First-principles data

r²SCAN+rVV10 predicts that a single Ag adatom on Ir(111) under 3% of biaxial compression has a nearest-neighbor Ir distance at the saddle point of the minimum-barrier hop of 2.66 angstrom, a height above the topmost atom of the clean surface at the saddle point of the lowest-barrier hop of 2.29 angstrom, a Bader charge at the saddle point of the lowest-barrier hop of 0.28 e and a magnitude of the Hirshfeld atomic spin population N↑ − N↓ of the adatom at the easiest hop's saddle point of 0.00 μB.

r²SCAN+rVV10 predicts that the W monomer on Cu(100) with a quarter of the first-layer atoms replaced by Ir (remark: a lower site may have been missed; the adatom is metastable, as it's lower once it enters or rearranges the surface; the adatom is partly embedded, or the surface buckles under it; the added element's arrangement is assumed) has a nearest-neighbor Ir distance at the lowest-energy site of 2.28 angstrom, a h_ad at the global-minimum site (zero at the clean surface's outermost atom) of 1.48 angstrom, a Bader charge at the lowest-energy site of 0.53 e and a magnitude of the Hirshfeld atomic spin population N↑ − N↓ of the adatom at the minimum-energy site of 1.67 μB.